Simulation summary

Q: What does r2SCAN+rVV10 give for one Na atom on free-standing monolayer h-BN with a six-atom hole (one ring) whose 6 rim atoms each carry one H (where it lands)?
A: The Bader partial charge of sodium is 0.14 e, the Hirshfeld moment on Na is 0.78 μB, the spin moment of the whole cell (N↑ − N↓) is 1 μB, the minimum Na–H distance is 3.65 angstrom, the minimum Na–B distance is 4.28 angstrom and the minimum Na–N distance is 4.30 angstrom.